DFT results

Formula & System & Functional & Remark & Result \\
\hline
transition state of the gas-phase reaction Hf(CH3)2Cp2 + SiH(OSiH3)3 → HfH(CH3)Cp2 + Si(CH3)(OSiH3)3 & singlet path; second reactant: a molecular model of a hydride; surface modeled: silica & ωB97X-D3(BJ) & - & magnitude of the imaginary wavenumber 132 1/cm; r(Hf–Si) for the extra bond linking the two reactants 3.09 Å; Mayer bond order of the additional Hf–Si bond between the two reactants 0.22; Σq_Hirshfeld (atoms of reactant 1) 0.13 e \\
transition state (TS) of CH3CH2OH(g) + Si(NH2)4(g) → NH3(g) + Si(NH2)3(OCH2CH3)(g) & singlet path; second reactant: a molecular model of an amino group; surface modeled: silicon nitride & ωB97X-D3(BJ) & - & magnitude of the imaginary wavenumber 960 1/cm; Σq_Hirshfeld (atoms of reactant 1) -0.09 e \\
transition state of the gas-phase reaction HfCpCl3 + cyclo[OSiH2OSiH2] → Hf(OSiH2OSiH2Cl)CpCl2 & singlet path; second reactant: a molecular model of a siloxane ring of two Si; surface modeled: silica & ωB97X-D3(BJ) & - & magnitude of the imaginary wavenumber 112 1/cm; Σq_Hirshfeld (atoms of reactant 1) 0.12 e \\
transition state of the gas-phase abstraction Co(tmeda)Cl2 + H → Co(CH3N(CH2)CH2CH2N(CH3)CH3)Cl2 + H2 & triplet path; tmeda: tetramethylethylenediamine & ωB97X-D3(BJ) & spin-contaminated & magnitude of the imaginary wavenumber 1595 1/cm; r(Co–H) for the extra bond linking the two reactants 1.54 Å; Mayer bond order of the additional Co–H bond between the two reactants 0.52; Σq_Hirshfeld (atoms of reactant 1) -0.03 e; sum of atomic spin populations over the first reactant 2.11 \\
the transition state of the gas-phase protolysis HfCl4 + H2O2 → Hf(OOH)Cl3 + HCl & singlet path & ωB97X-D3(BJ) & - & magnitude of the imaginary wavenumber 398 1/cm; Σq_Hirshfeld (atoms of reactant 1) -0.07 e \\
VCl4 + Al(CH3)3 → V(CH3)Cl3 + Al(CH3)2Cl ligand-exchange transition state in the gas phase & doublet path & ωB97X-D3(BJ) & - & magnitude of the imaginary wavenumber 70 1/cm; Σq_Hirshfeld (atoms of reactant 1) 0.21 e; sum of atomic spin populations over the first reactant 0.99 \\
SiHCl3 + Al(C2H5)3 → SiHCl2CH2CH3 + Al(C2H5)2Cl ligand-exchange transition state in the gas phase & singlet path & ωB97X-D3(BJ) & - & magnitude of the imaginary wavenumber 58 1/cm; Σq_Hirshfeld (atoms of reactant 1) -0.08 e \\
the transition state of the gas-phase insertion SiH2Cl2 + SiF2 → SiHCl2SiHF2 & singlet path & ωB97X-D3(BJ) & - & magnitude of the imaginary wavenumber 418 1/cm; Σq_Hirshfeld (atoms of reactant 1) -0.03 e \\
transition state (TS) of MoCl5(g) + Si(CH3)(OSiH3)3(g) → Mo(CH3)Cl4(g) + SiCl(OSiH3)3(g) & doublet path; second reactant: a molecular model of a methyl; surface modeled: a low-k organosilicate & ωB97X-D3(BJ) & - & magnitude of the imaginary wavenumber 107 1/cm; Σq_Hirshfeld (atoms of reactant 1) -0.16 e; sum of atomic spin populations over the first reactant 1.01 \\
the transition state of the gas-phase oxidative addition Rh(C2H4)(acac) + H2O → RhH(C2H4)(acac)(OH) & singlet path; acac: acetylacetonate & ωB97X-D3(BJ) & - & magnitude of the imaginary wavenumber 978 1/cm; Σq_Hirshfeld (atoms of reactant 1) 0.18 e \\
transition state of the gas-phase oxidative addition Pt(acac)2 + Si2H6 → Pt(SiH3)2(acac)2 & singlet path; acac: acetylacetonate & ωB97X-D3(BJ) & - & magnitude of the imaginary wavenumber 298 1/cm; Σq_Hirshfeld (atoms of reactant 1) 0.19 e \\
transition state of the gas-phase reaction CoCp(CO) + Si(NH2)4 → CoH(NHSi(NH2)3)Cp(CO) & triplet path; second reactant: a molecular model of an amino group; surface modeled: silicon nitride & ωB97X-D3(BJ) & - & magnitude of the imaginary wavenumber 703 1/cm; Σq_Hirshfeld (atoms of reactant 1) 0.10 e; sum of atomic spin populations over the first reactant 1.97 \\
oxidative addition (OA) saddle point of the gas-phase reaction CoCl2 + HCl → CoHCl3 & doublet path & ωB97X-D3(BJ) & spin-contaminated & magnitude of the imaginary wavenumber 478 1/cm; Σq_Hirshfeld (atoms of reactant 1) 0.01 e; sum of atomic spin populations over the first reactant 1.04 \\
gas-phase silylation TS for ZnCl2 + SiH4 → Zn(SiH3)Cl + HCl & singlet path & ωB97X-D3(BJ) & - & magnitude of the imaginary wavenumber 1123 1/cm; r(Zn–H) for the extra bond linking the two reactants 1.76 Å; Mayer bond order of the additional Zn–H bond between the two reactants 0.21; Σq_Hirshfeld (atoms of reactant 1) -0.05 e \\
transition state of the gas-phase ligand exchange Ru(C2H5)Cp(CO)2 + Al(CH3)2Cl → RuCpCl(CO)2 + Al(C2H5)(CH3)2 & singlet path & ωB97X-D3(BJ) & - & magnitude of the imaginary wavenumber 180 1/cm; Σq_Hirshfeld (atoms of reactant 1) 0.42 e \\
transition state of the gas-phase silylation Co(tmeda)Cl2 + Si2H6 → Co(tmeda)(SiH3)Cl + SiH3Cl & quartet path; tmeda: tetramethylethylenediamine & ωB97X-D3(BJ) & - & magnitude of the imaginary wavenumber 208 1/cm; r(Co–Si) for the extra bond linking the two reactants 2.46 Å; Mayer bond order of the additional Co–Si bond between the two reactants 0.39; r(Co–H) for the extra bond linking the two reactants 1.93 Å; Mayer bond order of the additional Co–H bond between the two reactants 0.19; Σq_Hirshfeld (atoms of reactant 1) 0.12 e \\